DFT results

compound; space group; case; theory; result
Pt9Te7; R3m; (0001) surface, slab: large; the study of adsorption in BEEF-vdW (on RPBE's structures); "BEEF-vdW ensemble standard deviation of the OH adsorption energy 0.18 eV; BEEF-vdW ensemble standard deviation of the OOH adsorption energy 0.35 eV; σ_BEEF-vdW(ΔE_ads(OH) − ΔE_ads(OOH)) 0.18 eV"
(001)-oriented monoclinic Au11PtTa3Ti17C16 surface; Cm; -; the study of adsorption in BEEF-vdW (on RPBE's structures); BEEF-vdW ensemble standard deviation of the OH adsorption energy 0.19 eV
Pt13Te23; P31m; (0001) surface, slab: large; the study of adsorption in BEEF-vdW (on RPBE's structures); "BEEF-vdW ensemble standard deviation of the OH adsorption energy 0.18 eV; BEEF-vdW ensemble standard deviation of the OOH adsorption energy 0.31 eV; σ_BEEF-vdW(ΔE_ads(OH) − ΔE_ads(OOH)) 0.16 eV"
cubic ZnNi6O8 (zinc nickel oxide); Fm-3m; (111)-oriented surface, slab: large; the study of adsorption in BEEF-vdW (on RPBE's structures); "BEEF-vdW ensemble standard deviation of the OH adsorption energy 0.19 eV; BEEF-vdW ensemble standard deviation of the OOH adsorption energy 0.40 eV; σ_BEEF-vdW(ΔE_ads(OH) − ΔE_ads(OOH)) 0.21 eV"